| Crystal | System | Theory | Remark | log10 kf(200 °C) in s⁻¹ | log10 kf(300 °C) in s⁻¹ | log10 kf(400 °C) in s⁻¹ |
|---|---|---|---|---|---|---|
| reaction RuCp2* → Ru(Cp)* + (Cp)* on Ru(0001) precovered with 10.1 O per nm² | surface cell area 1.59 nm² | harmonic transition-state theory on rev-vdW-DF2 | this method missed its lab check on clean surfaces' barriers; DFT didn't follow the whole path; may be too fast, as any rise to the separated fragments isn't counted | -9.9 | -5.8 | -2.9 |